DFT results

With r2SCAN with half a core hole, we obtain for an O atom (neighbours Zn at 1.90 Å (which has 4 O), Zn at 1.93 Å (4 O), In at 2.08 Å (4 O)) in low-density a-InGaZnO4 (ρ = 4.75 g/cm³) (undefected host, quenched structure no. 3, broadening width 1 eV, energies corrected to reproduce the experimental peak in ZnO) (remark: not checked against measurements; a learned potential made the glass) a cross section at the 1st of 2 maxima in the O K-edge NEXAFS spectrum of 1.10 Mb and a cross section at the 2nd of 2 maxima in the O K-edge NEXAFS of 0.49 Mb.